Calculations on Cr$_4$RhV$_5$ (P4/mmm, tetragonal) with r2SCAN yield a V 3d partial density of states at the Fermi level per eV per V atom of 0.84, a Cr 3d partial density of states at the Fermi level per eV per Cr atom of 0.43 and a Rh 4d partial density of states at the Fermi level per eV per Rh atom of 0.45.
With r2SCAN, we obtain for F$_4$HgRb (C2/c, monoclinic) an electron effective mass m* of 22.00 m₀.